Simulation summary

Task: estimate the DFT-r2SCAN result for Pd₉NbZr₂ [P4/mmm, No. 123].
Answer: Fermi-level DOS projected onto Zr 4d orbitals (per eV per Zr atom) 0.49, Fermi-level DOS projected onto Nb 4d orbitals (per eV per Nb atom) 2.74 and Fermi-level DOS projected onto Pd 4d orbitals (per eV per Pd atom) 0.16

Q: What does DFT-r2SCAN give for Ga₄Zn₂La₃ [C2/m, No. 12]?
A: The Fermi-level DOS projected onto La 5d orbitals (per eV per La atom) is 0.96, the Fermi-level DOS projected onto La 4f orbitals (per eV per La atom) is 0.071, the Fermi-level DOS projected onto Zn 3d orbitals (per eV per Zn atom) is 0.015, the Fermi-level DOS projected onto Ga 4s orbitals (per eV per Ga atom) is 0.010 and the Fermi-level DOS projected onto Ga 4p orbitals (per eV per Ga atom) is 0.46.

Task: estimate the DFT-r2SCAN result for Ru₂Sc₃Y [P4/mmm, No. 123].
Answer: Fermi-level DOS projected onto Y 4d orbitals (per eV per Y atom) 1.55, Fermi-level DOS projected onto Sc 3d orbitals (per eV per Sc atom) 0.49 and Fermi-level DOS projected onto Ru 4d orbitals (per eV per Ru atom) 0.26

Q: What does DFT-r2SCAN give for Zn₂Au₃Sr [Cmcm, No. 63]?
A: The Fermi-level DOS projected onto Sr 4d orbitals (per eV per Sr atom) is 0.45, the Fermi-level DOS projected onto Au 5d orbitals (per eV per Au atom) is 0.048 and the Fermi-level DOS projected onto Zn 3d orbitals (per eV per Zn atom) is 0.006.

Q: What does r2SCAN+rVV10 give for CrTl₃Sb₂Te₆ [C2/m, No. 12]?
A: The Fermi-level DOS projected onto Te 5p orbitals (per eV per Te atom) is 0.019.

Task: estimate the DFT-r2SCAN result for Sr2PdCu4Si3 [P-4m2].
Answer: Fermi-level DOS projected onto Sr 4d orbitals (per eV per Sr atom) 0.36, Fermi-level DOS projected onto Pd 4d orbitals (per eV per Pd atom) 0.29, Fermi-level DOS projected onto Cu 3d orbitals (per eV per Cu atom) 0.14 and Fermi-level DOS projected onto Si 3p orbitals (per eV per Si atom) 0.61

Q: What does DFT-r2SCAN give for Ca4RuIn [C2/c]?
A: The Fermi-level DOS projected onto Ca 3d orbitals (per eV per Ca atom) is 0.21, the Fermi-level DOS projected onto Ru 4d orbitals (per eV per Ru atom) is 0.71, the Fermi-level DOS projected onto In 5s orbitals (per eV per In atom) is 0.016 and the Fermi-level DOS projected onto In 5p orbitals (per eV per In atom) is 0.54.

Task: estimate the DFT-r2SCAN result for ZnAuPt [Amm2, No. 38].
Answer: Fermi-level DOS projected onto Pt 5d orbitals (per eV per Pt atom) 0.15, Fermi-level DOS projected onto Au 5d orbitals (per eV per Au atom) 0.053 and Fermi-level DOS projected onto Zn 3d orbitals (per eV per Zn atom) 0.005